Computed values

r²SCAN predicts that triclinic Pd13Te2 (space group P-1) has a G-modulus of 30 GPa and a Young's modulus E of 85 GPa. RPBE predicts that the (111) surface of CoRuAl2 (space group P4/mmm) has a RPBE-calculated chlorine adsorption energy ΔE_Cl* of -1.079 eV. r²SCAN+rVV10 gives two-layer pseudowollastonite (CaSiO3) a density of 2.96 g/cm^3, an energy relative to competing phases of 16 meV atom⁻¹ and a cohesive energy of the solid of 6.42 eV/atom. In experiments on CaSiO3 (C2/c), the density is 2.9 g/cm³ (pseudowollastonite). HSE06 gives rhombohedral AuInO2 (space group R-3m) a calculated smallest direct band-gap energy E_g,dir of 2.47 eV. r²SCAN predicts that Na2Co12P7 (space group P-6) has a total magnetic moment per atom of 0.2 μB/atom. r²SCAN predicts that the rhombohedral Zn3Ga2Se6(11-23) surface (space group R3) has a surface energy γ of 0.5 J/m². a search for surface states (r²SCAN) gives BeCdGe2P4 (space group I-4) a calculated extent of unoccupied surface states into the band gap of 0.00 eV, a calculated intrusion of filled surface bands into the bulk gap of 0.05 eV and a calculated total extent of surface states into the band gap of 0.05 eV. r²SCAN predicts that the cubic Ti3Zn2N(2 1 1) surface (space group P4132) has an electron work function of 3.6 eV. r²SCAN gives the tetragonal YRh2Sn(1 0 0) surface (space group I4/mmm) a surface energy γ of 1.2 J/m². r²SCAN predicts that the orthorhombic BaB4S7(1 1 0) surface (space group Pmn21) has a surface energy γ of 0.4 J/m². r²SCAN+rVV10 gives cubic Sc3HgO (space group Pm-3m) an incompressibility of 119 GPa. r²SCAN gives interstitial S in Fe5Ge (space group P-3m1) a binding energy for single-S insertion of -2.48 eV, a ΔV on adding one S atom of 18.6 Å^3 and a ΔM_tot of the cell on adding one S atom of -0.23 μB. r²SCAN gives Y2Ir2Ga (space group Immm) a G-modulus of 43 GPa and a Young's modulus E of 116 GPa. r²SCAN gives monoclinic Th2Zr3Si4 (space group P21/c) a total magnetic moment per atom of 0.0 μB/atom. r²SCAN gives the (013) surface of Ti12SnSb3 (space group Pmmm) a surface energy γ of 1.7 J/m². r²SCAN gives a neutral vacancy on the O sublattice in orthorhombic GaNb3O9 (space group Pmc21) (in the oxygen-rich limit) a defect formation enthalpy ΔH_f of 4.2 eV.